Sn3N4 (I-43d) by DFT-PBEsol => bulk modulus 76 GPa; vs measured: Sn3N4 (γ, spinel, Fd-3m): bulk modulus = 149 GPa (equation of state)
NdNi3C (Pm-3m), at 4.5 GPa by DFT-PBEsol => unit cell dimension a 3.932 angstrom, crystallographic density D$_x$ 9.078 g/cm³, mean nearest-neighbor separation 2.129 angstrom, smallest first-neighbour distance of neodymium 2.780 angstrom, longest Nd–neighbour distance in the first coordination sphere 2.780 angstrom, dilatation ΔV/V -2.479 %
SnBaO$_2$S (P4/mmm, no. 123), at 10 GPa by DFT-PBEsol => Fermi-level density of states 0.055 states/eV per atom
GeSiCSn (P3m1), at 4 GPa by DFT-PBE (remark: doubtful: the average over energy may be far from the value at the Fermi level itself, and can even change the other way) => N(E) within ~0.4 eV of E$_F$ 0.193 states/eV per atom
InSc$_2$YN$_4$ (I4/mmm, no. 139) by DFT-PBE => calculated smallest direct gap 0.679 eV
Pb$_7$S$_2$Se$_5$ (C2/m, no. 12) by DFT-PBE => calculated bandgap energy 0.57 eV
Al$_4$Ga$_4$As$_7$Sb (Pm, no. 6), -3% uniaxial strain parallel to [001] by GFN1-xTB (tight binding) => strain energy per atom 5.191 meV per atom, stress along the uniaxial loading direction (positive for tension) -2.471 GPa
CdHg$_2$ (I4/mmm, no. 139) by DFT-PBEsol (remark: doubtful) => mean carrier speed at the Fermi energy 11.00 10⁵ m/s
Al2GaN2As (P3m1) by PBE+D3(BJ) => lowest optical phonon frequency at Γ (imaginary shown as negative) 104.7 1/cm
AlGa$_2$As$_3$ (Imm2, no. 44), +2% uniaxial strain parallel to [010] by PBE+D4 => strain energy per atom 2.993 meV per atom, stress along the uniaxial loading direction (positive for tension) 2.087 GPa
B$_2$AsSb (P$\bar{4}$m2, no. 115), (001) biaxial strain, ε = -2% by DFT-PBE => (001) out-of-plane strain 1.051 %
SrK$_2$H$_2$Br$_2$ (P4/mmm, no. 123) by HSE03 => calculated smallest direct gap 3.804 eV